[HISS] In3GaAlSb5(100) slab (space group No. 44), 4.5 Å slab: calculated E_gap = 1.68 eV
[r2SCAN+rVV10] rhombohedral barium metatitanate: calculated largest energy gap near the Fermi level = 2.744 eV, calculated energy gap between occupied and unoccupied states = 2.744 eV [measured: BaTiO3 (perovskite): band gap = 3.2 eV (approximate, undoped)]